With HSE06-D3(BJ)//r²SCAN+rVV10, we obtain for the reaction Si-H* + Cu(hfac)(vtms) → Si-Cu(vtms)* + Hhfac (ligand exchange on a hydrogen-ended surface; vtms = vinyltrimethylsilane) on hydrogen-passivated Si(100)-2×1 surface with one H bonded to each dimer Si atom (slab area 1.18 nm² per cell) (remark: not checked against measurements; crowded by its periodic images) an activation energy Ea measured from the adsorbed state of 0.98 eV, a ΔE‡ relative to separated reactants of 0.10 eV and a transition-state energy relative to the adsorbed products of 0.19 eV.

With rev-vdW-DF2, we obtain for the reaction NH3* + O* → NH2* + OH* on Ir(111) precovered with 6.8 CN per nm² (1.03 nm² cell) (remark: the layer rearranges into a higher form than its reference, and a lower one may exist; the search may have missed a lower arrangement of the layer) a N–H distance in the transition state, breaking bond of 2.19 Å, a H-O bond length in the transition state (forming bond) of 0.99 Å, a TS imaginary mode frequency with a frozen slab (absolute value) of 288 cm^-1, a net QTAIM charge on the adsorbate in the transition state of -0.31 e and a change in forward activation energy on including zero-point energy of -0.12 eV.

Calculations on (001)-oriented polar orthorhombic ZrO2 (space group Pca2_1) between short-circuited (110)-oriented molybdenum electrodes (8 cation planes thick, bcc Mo strained to fit the film, abrupt single-domain model, polarization counted from cubic fluorite, with 1/2 H added for each outermost cation at its top interface, polarized toward the top interface) with RPBE on r²SCAN+rVV10 geometries (remark: not checked against measurements; includes any change in the interface's reconstruction) yield a H incorporation energy at the interface vs. the stoichiometric interface and H2 at 0 K (uncorrected) of -0.38 eV per H added.

With PBEsol on r²SCAN geometries, we obtain for Nb on Hf's site (2.2 Å into the monoclinic HfO2(001) from the electrode's outer plane; nearest its centre are Nb at 0.0 Å, O at 1.9 Å and O at 2.0 Å) in a stack of (001)-oriented monoclinic HfO2 between (001)-oriented Ti3AlC electrodes (remark: atoms' shifts narrowly missed their lab check; one small model of the interface; the stack's own moments are left out) a defect-induced initial-state O 1s CLS of a single atom at 1.9 Å from the centre of the defect of 0.58 eV, a mean initial-state O 1s core-level shift (CLS) in binding energy due to the defect for 2 atoms at 2.0 Å from its centre of 0.17 eV, a defect-induced initial-state Al 2p CLS of a single atom at 2.7 Å from the centre of the defect of -0.39 eV, a defect-induced initial-state O 1s CLS of a single atom at 2.7 Å from the centre of the defect of -0.61 eV, a defect-induced initial-state Ti 2p CLS of a single atom at 2.9 Å from the centre of the defect of -0.18 eV and a defect-induced initial-state Ti 2p CLS of a single atom at 3.1 Å from the centre of the defect of -0.19 eV.

With r²SCAN+rVV10//rev-vdW-DF2, we obtain for loss of CH3 from adsorbed Al(CH3)3, giving Al(CH3)2* and CH3*, on Al-terminated RuAl(100) already carrying 11.2 CO per nm² (cell cross-section 1.07 nm^2) (remark: the same calculation in rev-vdW-DF2 missed its lab check on clean surfaces' barriers; it may split as it lands; the surface itself rearranges; the layer rearranges into a higher form than its reference, and a lower one may exist; the path may rise further; only an estimate, as no saddle converged) an intrinsic activation energy of the surface step, from the adsorbed reactant of 3.79 eV.

With RPBE, we obtain for an isolated F adatom on Mg(0001) (remark: the same calculation in r2SCAN+rVV10 missed its lab check on barriers) a ΔE_hop, easy direction of 0.174 eV.

Calculations on Ta at the coincidence interface of Ir(111) with bcc Ta(110) (1 solute per 0.77 nm², 6:5 surface unit cell match, twist angle 19.5°, Ta strain 0.8% and -1.3%) with r2SCAN meta-GGA (remark: not checked against measurements; an idealized interface, with no sites tried inside the Ta) yield a segregation energy at the most stable site, relative to a substitutional site in bulk Ir (negative = favorable segregation) of 0.11 eV.

Calculations on the reaction vtms* → Si(CH3)2(CHCH2)* + CH3* on Al/Cu-terminated η2-CuAl(001) (axes b < c < a) (vtms: vinyltrimethylsilane, SiC5H12) with RPBE//rev-vdW-DF2 yield an intrinsic activation energy of the surface step, from the adsorbed reactant of 1.78 eV and an apparent activation energy relative to the gas-phase reactant of 1.11 eV.

Calculations on a C atom (in C4H10Ga; bonded to 2 H, C and Ga; one of 2 alike) of reacted GaEt3 (split into C4H10Ga (on O) and C2H5CuO (with CuO from the slab, with no bond to the surface)) on clean (111)-oriented Cu2O surface (θ = 0.81 nm⁻²) with PBEsol ΔSCF on r²SCAN+rVV10 geometries (remark: its lab check passed, but had no case like this; another termination may be more stable; the surface is metastable, as it has a lower form; includes a rearrangement of the slab; other products may be lower) yield a C 1s core ionization energy (relative to the vacuum level of the surface with no adsorbate, calibrated using one experimental peak) of 288.90 eV.

Calculations on Ga,F-codoped polar orthorhombic Hf0.5Zr0.5O2 (Pca2₁) with Ga on 3.12% of cation sites and F on 1.56% of anion sites (fully relaxed (zero stress), one Zr16Hf15GaO63F SQS realization, single ferroelectric domain, Voigt axes 1 ∥ long lattice vector and 3 ∥ P counted from fluorite) with DFT-LDA (remark: not checked against measurements) yield a piezoelectric coefficient e33 of -1.66 C/m2, a piezoelectric coefficient e31 of -1.46 C/m2, a piezoelectric coefficient e32 of -1.56 C/m2, a piezoelectric coefficient e15 of -0.27 C/m2 and a piezoelectric coefficient e24 of 0.73 C/m2.

With r²SCAN ΔSCF on HSE06 geometries, we obtain for a Hf atom (bonded to 7 O at 2.02 to 2.33 Å; 2.1 Å into the amorphous HfO2 from the SiO2/HfO2 interface nearest the channel's lower face) in a stack of Si(001)-supported HfO2/SiO2 containing La dopants (remark: atoms' shifts narrowly missed their lab check; one small model of the interface; a final state kept from drawing electrons into an empty level; the frozen core made Hf's shifts 21% too large in test molecules) an EB − ⟨EB⟩ for Hf 4f (average taken inside the amorphous HfO2) of -0.19 eV.

Calculations on an interstitial antimony atom in AlTi2N (P63/mmc, #194) with PBEsol on r²SCAN geometries (remark: not checked against measurements; it pushes an atom of Al off its site) yield a dissolution energy of Sb, referenced to bulk Sb of 2.14 eV.

Calculations on a nitrogen–titanium defect pair (N_{O}–Ti_{In}) in bixbyite indium(III) oxide (net charge +1, electron spin 1/2, host In site with 6 bonds to O averaging 2.19 Å, symmetry close to C1) with DD-PBE0 on HSE06 geometries (remark: this charge is never the stable one) yield a net unpaired spin on all indium atoms combined of 0.00 electrons, a net unpaired spin on all nitrogen atoms combined of 0.82 electrons, a net unpaired spin on all oxygen atoms combined of 0.21 electrons and a net unpaired spin on all titanium atoms combined of -0.03 electrons.

Calculations on the etch reaction SnF4(s) + 3 CH3OH(g) → SnF(OCH3)3(g) + 3 HF(g) of bulk crystalline SnF4 (I4/mmm) with ωB97M-V//r²SCAN+rVV10 (remark: only r2SCAN+rVV10 has a lab check's verdict) yield an overall reaction energy, normalised to the number of atoms removed of 2.76 eV.

Calculations on Rh on Hf's site in HfZrO4 (Pc) (polar orthorhombic phase, Hf and Zr in alternate (001) planes, charge -2, spin 1/2, about C1 symmetry, nucleus: Zr with 7 O at 1.96 to 2.29 Å, 3.49 Å from the atom with the most spin) with PBEsol on HSE06 geometries (remark: hardly checked against measurements for such a metal; the isotropic part lacks core polarization) yield a ⁹¹Zr dipolar hyperfine term T (A∥ = a_iso + 2T) of -0.74 MHz.

Calculations on a substitutional indium impurity at the germanium site in alpha-quartz germania (P3121, #152) with HSE06 hybrid DFT (remark: not converged with the cell's size; the host's gap may be too narrow; not checked against measurements) yield a (−/3+) CTL below the CBM of 3.89 eV.